Calculated properties

Within HSE06 hybrid DFT, In3GaAl2P2As4 (P1) (remark: doubtful: it includes the strain energy of another functional's geometry) is found to have an energy of mixing from Ga2AlPAs2 and In2AlPAs2 in the Cm structure of 4.594 meV/atom.